First-principles data

Within r2SCAN meta-GGA, a substitutional Co impurity at the Pt site (site 2 of 4) in orthorhombic Ca<sub>2</sub>HfPt<sub>7</sub>P<sub>3</sub> [F222] (1 of 14 replaced) is found to have an a of 5.698 Å, a unit-cell parameter b of 5.701 Å, a length of lattice vector c of 27.02 Å, an average distance from the impurity site to the 3 nearest atoms of 2.138 Å and a volume change per atom of -1.825 %.